Within DFT-r2SCAN, Ru5Si3 in Cm is found to have an electrons per atom (filled shells, Ru 4d) of 7.4, a band centre from the Fermi level (filled shells, Ru 4d) of -3.05 eV, an electrons per atom (filled shells, Si 3p) of 2.6 and a band centre from the Fermi level (filled shells, Si 3p) of -4.86 eV.
Ti<sub>5</sub>Y in P-62m, no. 189 was studied in DFT-r2SCAN, where its permittivity at 633 nm (ε1) equals 3.6 and its permittivity at 633 nm (ε2) equals 28.
Al<sub>3</sub>GaLa<sub>2</sub>Pd<sub>4</sub> in P-4m2, no. 115 was studied in DFT-r2SCAN, where its plasma frequency equals 4.25 eV, its rms Fermi velocity equals 4.45 ×10⁵ m/s, its resistivity times mean free path equals 13.3 ×10⁻¹⁶ Ω m², its lowest plasma frequency equals 2.56 eV, its highest plasma frequency equals 4.88 eV and its resistivity times mean free path along best axis equals 10.0 ×10⁻¹⁶ Ω m².
Within DFT-HSE06, BaH<sub>2</sub>O<sub>4</sub>Sn<sub>2</sub> in P2<sub>1</sub>/m, no. 11 is found to have a calculated band gap of 2.65 eV.
C<sub>3</sub>Cr<sub>2</sub>Ga<sub>3</sub>V<sub>4</sub> in C2/c, no. 15 was studied in DFT-r2SCAN, where its states at the Fermi level per eV per atom of its element (V 3d) equals 0.72, its states at the Fermi level per eV per atom of its element (Cr 3d) equals 0.84, its states at the Fermi level per eV per atom of its element (Ga 4s) equals 0.008, its states at the Fermi level per eV per atom of its element (Ga 4p) equals 0.093 and its states at the Fermi level per eV per atom of its element (C 2p) equals 0.053.
CrSeTe<sub>3</sub>V<sub>2</sub> in Cm, no. 8 was studied in DFT-r2SCAN, where its volume equals 23.5 Å³ per atom.
LaRuSb<sub>2</sub> in P4/nmm, no. 129 was studied in r²SCAN+rVV10 (remark: metallic, and in good metals electrons carry most of the heat), where its bulk over shear modulus equals 1.75, its longitudinal sound speed equals 4.28 km/s, its transverse sound speed equals 2.44 km/s, its mean sound speed equals 2.71 km/s, its Debye temperature equals 276 K and its minimum lattice thermal conductivity equals 0.60 W/(m K).
Ir<sub>2</sub>Mg<sub>8</sub>Zn in C2/m, no. 12 was studied in DFT-r2SCAN, where its field gradient Vzz (Zn) equals 4.75 ×10²¹ V/m², its field gradient's asymmetry (Zn) equals 0.97, its quadrupole coupling size (Zn) equals 14.0 MHz and its highest NQR line (Zn) equals 3.72 MHz.